{"compound": "tetragonal AuGaS2", "space_group": "I-42d", "system": "using the AgGaS2 cell parameters", "method": "MACE-MPA-0 (machine-learned potential)", "remark": "without LO-TO splitting", "highest optical phonon frequency at Γ [cm^-1]": 295}
{"compound": "rhombohedral ordered Sn0.1875Si0.3125Ge0.5", "space_group": "R3m", "method": "HSE06 hybrid DFT", "calculated Eg^dir [eV]": 0.319}
{"compound": "tetragonal Pd2MgCu3", "space_group": "P4/mmm", "system": "using the Pd2AgCu3 cell parameters", "method": "r2SCAN meta-GGA", "lowest optical-branch frequency at the BZ center (negative for an imaginary mode) [cm^-1]": 100.2}
{"compound": "trigonal MgP2O6", "space_group": "P-31m", "method": "DFT (PBEsol)", "mean atomic volume [Å³ per atom]": 8.7}